Calculated properties

Within r2SCAN, V6CrFe in Cmmm is found to have a product of resistivity and electron mean free path along the least favourable axis of 13.3 ×10⁻¹⁶ Ω m².